Calculated properties

[MoO(H3SiO4)(OH)2(H2O)2] dissolved in water (octahedral, doublet, ligand bound by 1 O, protonated at O ×3; ligand, in any protonation state: silicate) was studied in ωB97M-V/SMD//B3LYP-D4 with 12 explicit outer waters, where its intrinsic atomic orbital charge summed over the explicit outer waters equals 0.16 e.
an As dangling bond (backed by two Ga and one As) with added NH2 near the interface of Al2O3 on As-terminated GaAs(001) (bottom As-terminated (001) GaAs/Al2O3 interface #2, site 1.2 Å into GaAs) was studied in HISS (remark: one site in one model; the site was built around H, so may be tight; a lower structure may be missing; the passivant also bonds to other atoms; not checked against measurements), where its energy released on binding a free NH2 radical (positive if bound), charge -1 throughout equals 1.24 eV, its binding energy of NH2 (positive for bound) referenced to the free NH2 radical, EF at the valence-band maximum of GaAs equals 2.61 eV, its energy released on binding a free NH2 radical, Fermi level at the middle of the GaAs band gap equals 1.80 eV and its binding energy (bound if positive) w.r.t. the free NH2 radical, n-type limit with EF at the CBM of GaAs equals 1.35 eV.
palladium cluster (n = 3) on a bare RuO2(110) substrate (prior to any reaction with the substrate) was studied in PBEsol (remark: the same calculation in r2SCAN+rVV10 missed its lab check; the slab's magnetism may be an artefact), where its energy of the non-flat (heaped or upright) geometry referenced to the flat-lying geometry equals 1.10 eV.
gaseous Ge(OEt)4 (name: tetraethoxygermane) was studied in binary-encounter-Bethe (BEB) theory on G0W0 levels//ωB97X-D3(BJ) (remark: not checked against measurements), where its total electron impact ionisation cross-section at 100 eV equals 32.9 Å², its total electron impact ionisation cross-section at 200 eV equals 26.7 Å², its total electron impact ionisation cross-section at 500 eV equals 15.9 Å² and its total electron impact ionisation cross-section at 1000 eV equals 9.67 Å².
Within PBEsol, wurtzite ZnO with Si on 4.17% of the cation sites and compensating vacancies on 4.17% of the cation sites (stress-free, one quasi-random Zn44Si2O48 cell, uniform polarization reversal through the layered hexagonal structure) (remark: not checked against measurements) is found to have an activation barrier for ferroelectric switching of 105.5 meV per formula unit, an energy of the polarization-reversed state with respect to the starting state, for a fixed dopant arrangement of 0.0 meV per formula unit and a ½ΔP on switching, c-axis component of 85.8 μC/cm2.
A Sc-on-La substitution in hexagonal La2O3 (charge -1, spin 1/2, about Cs symmetry, nucleus: La with 7 O at 2.33 to 2.77 Å, 6.73 Å from the atom with the most spin, mean of 2 alike) was studied in r2SCAN on HSE06 geometries (remark: the cell is far too small for this state), where its N↑ − N↓ in the atom's Voronoi cell equals 0.006 electrons.
Within HSE06, a near-interface Ga dangling bond with three As back-bonds at Al2O3/In0.5Ga0.5As(110) (0.8 Å into the In0.5Ga0.5As from interface 2, the lower (110) face of In0.5Ga0.5As against Al2O3, total charge +1, reaction: Ga-H + H in a bond of the channel → bare Ga + H2) (remark: one path at one site in one model; the bonds that change differ from those named; not checked against measurements) is found to have an energy of the initial configuration referenced to the lone neutral dangling bond, a free H2 molecule and a hole at the In0.5Ga0.5As VBM of -0.91 eV, an energy of the transition structure minus the summed energies of a lone neutral dangling bond, a gas-phase H2 molecule and a hole at the In0.5Ga0.5As VB maximum of 0.02 eV and a relative energy of the final state (zero = isolated neutral dangling bond + H2 gas + hole at EV of In0.5Ga0.5As) of -1.18 eV.
Within r2SCAN, P_{i} migration in TaC (space group Fm-3m) (P substitutional on a C site by kick-out in the ground state, highest saddle of 3D migration, P coordinated by 2 C) (remark: rough, from a coarse k-mesh) is found to have a defect relaxation volume of 20.8 Å^3.
Within PBE0-D3(BJ)/SMD//B3LYP-D4, the aqueous cleavage of the Ge-O bond of Ge(OH)3-OSiH3 (a cluster model of SiGe's oxide) by H3PO4 (1 further explicit water, etchant at 1 mol/L, associative path) (remark: this method missed its lab check; the change with temperature is unreliable) is found to have a log10 of the pseudo-first-order Eyring rate constant per bond in s⁻¹ at 80 °C and 1 mol/L etchant of 5.4 and a log10 of the pseudo-first-order Eyring rate constant per bond in s⁻¹ at 160 °C and 1 mol/L etchant of 4.7.
Within r2SCAN+rVV10, the band of the antisymmetric C-H stretch of CH3 bonded to C (4 modes per cell) at the reacting site after the step O-SiMe3* + AlMe2(OiPr) → O-AlMe(OiPr)* + SiMe4 (earlier: SiMe3(NMe2) binds at O-H and loses NMe2 as HNMe2) on Q³ α-cristobalite SiO2(101) surface (4.9 SiOH nm⁻²) (in-plane cell area of 1.6 nm²) (remark: not checked against measurements; the product may have lower forms) is found to have an out-of-plane IR intensity per cell of 23 km/mol.
Within non-spin-polarized r2SCAN+rVV10//rev-vdW-DF2, the reaction AlH2(N(CH3)2)* → AlH(N(CH3)2)* + H* on Ni2Al3(10-11) (remark: the same calculation in rev-vdW-DF2 missed its lab check; these minima needn't be the lowest) is found to have a forward activation energy from the local minimum immediately preceding the transition state of 0.271 eV and an ETS − E(local minimum just after the TS) of 0.157 eV.
Within r2SCAN, a Ga atom (bonded to 4 O; 2.45 Å from the defect) at interstitial H (charge +1; as a hydroxyl; nearest metals Ga at 2.4 Å, Zn at 2.5 Å, Ga at 2.6 Å, Zn at 3.1 Å and Zn at 3.1 Å) in amorphous Ga-Zn mixed oxide with a molar Ga-to-Zn ratio of 1:1 (remark: such values missed their lab check; a learned potential made the glass; includes a lasting rearrangement of the glass) is found to have a C_Q (e²qQ/h) of ⁷¹Ga of 14.2 MHz and an electric field gradient asymmetry parameter of 0.39.
The reaction Zn-O + NH3 → Zn-NH2 + H-O of one molecule with one Zn-O bond in amorphous Zn2SiO4 (at one 2.01 Å bond picked for a low transition state and for a low product, with the attacked Zn bonded to 4 O, and the leaving O to 1 Si and 2 Zn at angles of 94° and 143° to the bond, with the molecule beside it, before it reacts) was studied in r2SCAN+rVV10 (remark: a learned potential made the glass; other bonds change too), where its Zn···O separation of the attacked centre and the leaving atom equals 2.00 angstrom, its Zn(attacked)–N(molecule) distance equals 3.45 angstrom, its distance between the attacking molecule's nitrogen and the transferring hydrogen equals 1.03 angstrom and its distance between the leaving-group oxygen and the transferring hydrogen equals 3.69 angstrom.
An Ag–vacancy defect pair (Ag_{Zn}–Va_{Zn}) in zinc-blende ZnS (space group F-43m) (most favourable atomic arrangement for each defect charge) was studied in HSE06 (remark: it may have changed its form; not checked against measurements), where its E_f(ε) − E_f(0) for charge state q = -1 with EF at the VBM, biaxial strain ε = -2% in the (001) plane, most favorable orientation equals -200 meV.
Within harmonic transition-state theory on rev-vdW-DF2, Co–ring bond cleavage in Co(cyclo[CCHCHCHCH])(CO)2* on Co(0001) to give adsorbed Co(CO)2 and adsorbed cyclo[CCHCHCHCH] (remark: this method missed its lab check on barriers; a ligand is bound by another atom than usual; an adsorbate's ring lies on the surface, and has nearly left its metal) is found to have a log10(kf/s⁻¹) at 200 °C of 4.4, a log10(kf/s⁻¹) at 300 °C of 5.9 and a log10(kf/s⁻¹) at 400 °C of 6.9.
Within PBEsol, Zn_Rh at the Σ5 (310)[001] STGB of CsCl-type RhAl (0.84 nm² per solute atom) (remark: not checked against measurements) is found to have an effect of solute on work of separation, per solute atom, Rice-Wang (positive = cohesion-enhancing, negative = embrittling), ground-state solute site on either fracture surface of -1.70 eV.